## TaWC₂ (space group #174)
PBEsol results
ΔH_f: -0.02 eV per atom

## Sn₅Li₂ (space group #127)
PET-OMAD-S (machine-learned potential) results
ΔH_f: -0.24 eV per atom

## Rh2O3(II)-type In₂O₃
r2SCAN results
ΔH_f: -1.84 eV per atom
experiment: In2O3 (Ia-3): formation enthalpy -930.9 kJ/mol (298 K)

## GaInAl₂Se₄ (space group #23)
r2SCAN results
ΔH_f: -0.54 eV per atom

## MoW₂Ge₆ (space group #21)
PW91 results
ΔH_f: 0.09 eV per atom

## ZrTaTe₂S₂ (space group #10)
vdW-DF-cx results
ΔH_f: -1.03 eV per atom

## WNbS₂Se₂ (space group #25)
r²SCAN+rVV10 results
remark: doubtful: it includes the strain energy of another functional's geometry
ΔH_f: -0.91 eV per atom

## ZrHfN₂ (space group #6)
LAK results
remark: doubtful: it includes the strain energy of another functional's geometry
ΔH_f: -1.82 eV per atom

## Ru₂Mg₃ (space group #213)
PBEsol results
ΔH_f: -0.09 eV per atom

## B6P5N (space group P31m)
LDA results
remark: doubtful: it includes the strain energy of another functional's geometry
ΔH_f: -0.48 eV per atom

## MoWTa (space group #156)
PBEsol results
remark: doubtful: it includes the strain energy of another functional's geometry
ΔH_f: -0.08 eV per atom

## TiSi (space group Cmmm)
PET-OMat-S (machine-learned potential) results
ΔH_f: -0.54 eV per atom
experiment: TiSi (Pnma): formation enthalpy -39.2 kcal/mol (298 K)

## Zr₃CeO₈ (space group #221)
SevenNet-l3i5 (machine-learned potential) results
ΔH_f: -3.30 eV per atom

## TaP (space group #109)
PBE results
remark: doubtful: it includes the strain energy of another functional's geometry
ΔH_f: -0.95 eV per atom

## SnGeSi₈C₁₀ (space group #6)
revPBE results
remark: doubtful: it includes the strain energy of another functional's geometry
ΔH_f: -0.03 eV per atom

## InAlAsSb (space group P3m1)
PET-MAD-S 1.6 (machine-learned potential) results
ΔH_f: -0.34 eV per atom